{"compound": "Cd₂PbSn₂Te₅", "space_group": "Cm, #8", "method": "r²SCAN", "volume [Å³ per atom]": 31.1}
{"compound": "NTa₂Zr", "space_group": "P4/nmm, #129", "method": "PET-OMat-S (machine-learned potential)", "volume [Å³ per atom]": 15.5}
{"compound": "Fe₂Ir₂Pt₃Rh₂", "space_group": "Cm, #8", "method": "PBEsol", "remark": "not the ground state", "volume [Å³ per atom]": 13.7}
{"compound": "CuGa₃P₂Te₂", "space_group": "P4̄m2, #115", "method": "PBEsol", "volume [Å³ per atom]": 23.3}
{"compound": "Co₃Ni₄V", "space_group": "I4/mmm, #139", "method": "MACE-MPA-0 (machine-learned potential)", "volume [Å³ per atom]": 11.1}
{"compound": "Cu₄GeMg₂S₆Se₂Si", "space_group": "Cm, #8", "method": "SevenNet-0 (machine-learned potential)", "volume [Å³ per atom]": 20.1}
{"compound": "CaSbSr", "space_group": "I4/mmm, #139", "method": "PBEsol", "volume [Å³ per atom]": 33.3}
{"compound": "LaH2Cl", "space_group": "C2/m", "method": "BEEF-vdW", "volume [Å³ per atom]": 18.2}
{"compound": "Co₂FeHf₆N₆", "space_group": "Fmmm, #69", "method": "PBEsol", "volume [Å³ per atom]": 11.3}
{"compound": "AlInO₈V₂", "space_group": "C2/m, #12", "method": "GAM", "volume [Å³ per atom]": 12.7}
{"compound": "La₄SbTe₃", "space_group": "C2/m, #12", "method": "PBEsol", "volume [Å³ per atom]": 32.9}
{"compound": "AlAuTi", "space_group": "I4mm, #107", "method": "EAM (force field)", "remark": "doubtful: it relaxed to a cell whose proportions differ from the given one's by over 8%", "volume [Å³ per atom]": 17.7}